DFT results

Compound  Space group  Case  Functional  Remark  Result
Mo atom inserted into amorphous Ta₃₆Si₁₄N₅₀  -  starting positions at the largest voids, after relaxation, mean over sites  RPBE on r2SCAN geometries  the same calculation in r2SCAN missed its lab check; a learned potential made the glass; the electronic state varies in some hops; the glass settled further at some sites; single hops understate the barrier to diffusion  min E_m (single hop) 1.42 eV; transition-state solution energy for the easiest hop, relative to bulk molybdenum 2.19 eV
amorphous InGaZnO_x (In/Ga/Zn molar ratio 1/1/2)  -  In atom (bonded to 6 O; 3.97 Å from the defect) at an O vacancy holding one H (charge +1; as H on metal; the missing O was bonded to 3 In and 1 Zn; nearest metals Zn at 1.9 Å, In at 2.2 Å, In at 2.3 Å, In at 2.7 Å and Zn at 3.6 Å)  LAK on r2SCAN geometries  such values missed their lab check, which had only other elements; a learned potential made the glass; includes a lasting rearrangement of the glass  ¹¹⁵In nuclear quadrupole coupling constant (C_Q) -136 MHz
Cu vacancy on Al-terminated D513 Cu2Al3(0001)  -  surface atoms displaced to the lowest-energy structure found in the as-cut cell  PBEsol + transition-state theory with r2SCAN vibrations  the same calculation in r2SCAN missed its lab check on pure metals' adatoms; its lowest form is Al vacancy plus Al on Cu's site; a lower path may exist; this form of the face wouldn't be stable in equilibrium; an unusually large prefactor, for which the harmonic approximation is untested  log10 D_defect (cm²/s) at 300 °C -12.9; decimal logarithm of the thickness-weighted surface mass diffusivity δD in cm³/s at 100 °C in the stoichiometric crystal -36.9; decimal logarithm of the thickness-weighted surface mass diffusivity δD in cm³/s at 300 °C in the stoichiometric crystal -26.6; decimal logarithm of the thickness-weighted surface mass diffusivity δD in cm³/s at 400 °C in the stoichiometric crystal -23.7
Ag (metallic silver)  Fm-3m, No. 225  N interstitial defect  DFT (PBEsol)  not checked against measurements  relative formation energy of N (most stable site = 0) 0.00 eV
amorphous InGaZnO4 of low density (5.24 g/cm³)  -  Ga atom (bonded to 4 O at 1.82 to 1.87 Å) (the 3rd highest in coupling of 3 such), defect-free, quenched sample 4  DFT (r2SCAN)  such values missed their lab check; a learned potential made the glass  ⁷¹Ga C_Q 12.9 MHz; quadrupolar asymmetry 0.72
amorphous HfO₂ with 6.7×10¹⁴ OH/cm²  -  reaction [C5H7O2]* + HfCp(NMe2)3 → NMe2* + [C5H7O2]Hf(C5H5)(NMe2)2* (HfCp(NMe2)3 = (cyclopentadienyl)tris(dimethylamido)hafnium) at a full inhibitor layer of acetylacetone (enol) (bound by Hacac + OH* → C5H7O2* + H2O; 3.3 per nm²), less one molecule per cell,, surface cell area 1.19 nm²  r2SCAN+rVV10  not checked against measurements; a higher saddle may lie on the way; from a constrained structure, not a true saddle; one patch of a glass that a learned potential made  TS energy relative to separated reactants 1.85 eV; reaction barrier from the adsorbed state 2.59 eV
anatase (titanium(IV) oxide)  -  Fe-on-Ti substitution, charge -1, spin 5/2, about D2d symmetry, nucleus: Fe with 6 O at 1.98 to 2.04 Å, part of the defect and with the most spin  r2SCAN on HSE06 geometries  transition-metal guests' couplings missed their lab check; the orbital term is left out, and may be large  isotropic hyperfine constant a of iron-57 -16.8 MHz; b(⁵⁷Fe) in A∥ = a + 2b 0.02 MHz
silicon dangling bond backed by two Si and one Ge near the interface of SiO₂ on Si₀.₇₅Ge₀.₂₅(110) biaxially strained to Si  -  0.8 Å into the Si0.75Ge0.25 from interface 2, total charge 0, reaction: Si• + H2 → Si-H + H  RPBE + transition-state theory with a kT/h prefactor  one path at one site in one model; the released atom ends up bonded, not free; the same calculation in HSE06 missed its lab check  log10(k_f/s⁻¹) with zero-point energy correction at 125 °C 3.2; log10(k_f/s⁻¹) with zero-point energy correction at 400 °C 7.4
β-gallium sesquioxide  C2/m, No. 12  Pt interstitial defect  DFT (r2SCAN)  the spin is unsure; a lower state may be missing  N_unpaired (q = +5) 1; N_unpaired (q = +4) 0.0; N_unpaired (q = +2) 0.0; N_unpaired (q = 0) 0.0
wurtzite ZnO alloyed with Cd at 25% of the cation sites  -  film orientation (0001), -2% biaxial strain, Zn₃₆Cd₁₂O₄₈ simulation cell, one quasi-random structure  r2SCAN+rVV10  -  average Bader charge per Zn atom 1.29 e; average Bader charge per Cd atom 1.21 e; average Bader charge per O atom -1.27 e
rutile GeO2  P42/mnm  Mn on Ge's site, in its lowest form at each charge  DFT (r2SCAN)  not checked against measurements  defect relaxation volume for q = 0 -0.2 Å3
Br/Si(100)-(2×1) (two Br per dimer, one on each atom)  -  one impact of a neutral 5 eV H atom, incident along the normal, aimed at a point 0.1 Å from the highest Si atom, on a line that passes 0.77 Å from Br 2.1 Å above the top and 0.10 Å from Si at the top, slab at 0 K  r2SCAN molecular dynamics  the total energy wasn't well conserved; one trajectory, not a mean  kinetic energy of the atoms remaining in or on the target in the last MD frame (144 fs) 1.93 eV; ΔE_pot(t_end = 144 fs) 2.90 eV; energy dissipated by the damping representing the surrounding solid by the end of the 144 fs run 0.10 eV
the gas-phase dissociative ionization e⁻ + ZrO → Zr⁺ + O + 2 e⁻  -  -  ωB97M-V//ωB97X-D3(BJ)  not checked against measurements; a ground state's spin is unsure; spin-contaminated; an atom's spin-orbit lowering may be too small  thermodynamic threshold energy at 0 K 14.16 eV
saddle point for the gas-phase TaI₅ + SiH₂Cl₂ → Ta(SiHCl₂)I₄ + HI silylation reaction  -  singlet pathway  ωB97X-D3(BJ)  -  absolute value of the imaginary frequency 67 1/cm; bond length d_Ta–Cl of the additional bond between the two reacting species 3.00 angstrom; MBO(Ta–Cl) for the additional bond between reactants 1 and 2 0.24; net Hirshfeld charge on the first reactant moiety 0.04 e
Mo (110), bare  -  MoCl5 adsorbed on a full inhibitor layer of tris(dimethylamino)(methyl)silane (bound by SiMe(NMe2)3 → SiC5H15N2* + C2H6N*; 1.3 per nm²), 1.54 nm² surface unit cell, gas-phase pressure of 10 Pa  transition-state theory on optB88-vdW//r2SCAN+rVV10  not checked against measurements; the adsorbed precursor is ionized, so this holds only at about one per cell; with estimated vibrations  common logarithm of the fraction of sites occupied by the intact molecule at equilibrium at 400 °C, disregarding reactions 0.0
reaction In(OH)₃(g) + e⁻ → In(OH)₂⁺(g) + OH⁻(g) + e⁻  -  -  CCSD(T)//ωB97X-D3(BJ)  not checked against measurements  thermodynamic threshold energy at 0 K 9.54 eV